First-principles data

mBEEF run on Ga3AlBAs5(010) surface (Cm), 5.8 Å slab (remark: doubtful: it includes the strain energy of another functional's geometry) finished: surface energy = 0.73 J/m²
rVV10 run on PdZrMoSe6 (Cm), sheet, 2 layers (remark: doubtful) finished: work function = 5.57 eV
hybrid DFT (HSE06) run on Ta5Fe (C2/m) finished: theoretical band gap = 0.00 eV
r²SCAN+SOC run on Zr4InC2Se (P-6m2) finished: density of states within about 0.4 eV of the Fermi level = 0.235 states/eV per atom
hybrid DFT (HSE06) run on ordered In0.4Ga0.4Al0.2As (I-4m2) finished: theoretical smallest direct gap = 1.050 eV
DFT (PBEsol) run on Ba3Sc2Bi4 (C2/m) finished: volume = 37.3 Å³ per atom
DFT (PBEsol) run on Be2ZnTe3 (Cc), Cu substitutional on Zn (Cu_Zn), 1 out of 6 finished: substitution energy = 1.13 eV
hybrid DFT (HSE06) run on brownmillerite Ca2Al2O5, Ge substitutional on Al (Ge_Al) (4-fold site), 1 out of 8 finished: substitution energy = 5.39 eV
hybrid DFT (HSE06) run on Y3AlN4 (Pm-3m) finished: density = 5.441 g/cm³, mean distance to the nearest neighbour = 2.372 Å, lattice constant a = 4.743 Å, mean distance from Y to its 6 nearest neighbours = 2.372 Å, mean distance from Al to its 6 nearest neighbours = 2.372 Å
HISS run on ordered Mg0.5Zn0.5HfPt2(10-10) surface (R-3m), 6.5 Å slab (remark: doubtful: it includes the strain energy of another functional's geometry) finished: surface energy = 1.68 J/m²
MVS run on delta-Pd2Al3, Ca substitutional on Pd (Ca_Pd), 1 out of 18 finished: density of states within about 0.4 eV of the Fermi level = 0.231 states/eV per atom
hybrid DFT (HSE06) run on Cu2Al3 (P-3m1) finished: theoretical band gap = 0.00 eV
MEAM (force field) run on CoCu(11-20) surface (R-3m), 5.0 Å slab finished: surface energy = 1.73 J/m²
DFT (PBEsol) run on Hg3STe2(010) surface (Cmc21), 3.8 Å slab finished: ionization energy = 5.15 eV
r²SCAN+SOC run on Ru2PtCuAl2 (P4/mmm) finished: density of states within about 0.4 eV of the Fermi level = 0.791 states/eV per atom
BEEF-vdW run on LaSnSe (P4/nmm), (100) surface, 8.4 Å film finished: density of states within about 0.2 eV of the Fermi level = 0.455 states/eV per atom
vdW-DF-cx run on Ba2TiFeO6 (Fm-3m), neutral Fe vacancy (V_Fe), periodic cell with 40 atoms finished: density of states within about 0.4 eV of the Fermi level = 0.329 states/eV per atom, spin polarisation near the Fermi level = -11.55 %, net spin moment of the cell = 7.458 μB, largest spin moment on one atom = 2.175 μB
DFT (PBEsol) run on RbLiWO4(100) surface (I-4), 5.8 Å slab finished: ionization energy = 6.55 eV
DFT (r2SCAN) run on Sr2Pd6CuAg3 (P-6m2) finished: formation energy = -0.36 eV per atom
DFT (r2SCAN) run on ordered AuBr0.5I0.5, Cl substitutional on I (Cl_I) in a sheet, 1 out of 9 (remark: doubtful) finished: ionization energy = 5.11 eV
DFT (r2SCAN) run on NbAu2 (Cmcm), (001) surface, 7.2 Å film finished: mean distance to the nearest neighbour = 2.793 Å, distance between the film's outermost nuclei = 4.993 Å, shortest distance between two atoms = 2.759 Å
DFT (PBEsol) run on CsCo2P2 (I4/mmm) finished: volume = 18.9 Å³ per atom
r²SCAN-L run on W6Si3CN2 (P2) finished: density of states within about 0.4 eV of the Fermi level = 0.442 states/eV per atom, energy of mixing from W2SiN and W2SiC in the Pmm2 structure = -7.290 meV/atom
DFT (PBEsol) run on Mo7Cr (R-3m), Cu substitutional on Cr (Cu_Cr), 1 out of 4 finished: density of states within about 0.4 eV of the Fermi level = 0.695 states/eV per atom